Simulation summary

Calculations on the S_Ge–Al_Ge center in germanium-I (at the measured lattice, charge 0, spin 1/2, about C3v symmetry, nucleus: Ge with 3 Ge at 2.45 to 2.46 Å and 1 S at 2.51 Å, with the most spin, mean of 3 alike) with DFT-HSE06 (remark: the cell is far too small for this state; sensitive to the k-mesh; the isotropic part lacks core polarization) yield a smallest-magnitude principal value of the ⁷³Ge hyperfine tensor of -44.4 MHz, a ⁷³Ge A-tensor principal component (second largest in magnitude) of -44.7 MHz and a germanium-73 hyperfine interaction along the principal axis of strongest coupling of -62.6 MHz.

Calculations on the F_O–As_Ge center in tetragonal germanium dioxide (charge +1, spin 1/2, about Cs symmetry, nucleus: Ge with 6 O at 1.84 to 1.93 Å, 2.84 Å from the atom with the most spin) with DFT-HSE06 (remark: this charge is never the stable one; the isotropic part lacks core polarization) yield a smallest-magnitude principal value of the ⁷³Ge hyperfine tensor of -14.4 MHz, a ⁷³Ge A-tensor principal component (second largest in magnitude) of -14.5 MHz and a germanium-73 hyperfine interaction along the principal axis of strongest coupling of -14.8 MHz.